O interstitial defect in amorphous InGaZnO4, cooling rate = 270 K/ps, at a site where it rests at charge 0 as a peroxide ion, with O bonded to Ga at 1.98 Å, Ga at 2.12 Å, and O bonded to In at 2.09 Å, In at 2.22 Å by HSE06 (relaxed in HSE06) (remark: a learned potential made the glass; not checked against measurements, and a related check on crystals missed; the RPA puts such levels lower in energy; one site in one model) => (0/2-) defect level below the bottom of the conduction band 1.29 eV